compound; space group; theory; average volume per atom [Å3/atom]
K6Mg3As4S12; I-43d; HSE06; 29
BiPbPd; #107; r2SCAN; 25
CsCuF3; #140; r2SCAN+U; 16
Al2CuNi; #225; r2SCAN+rVV10; 12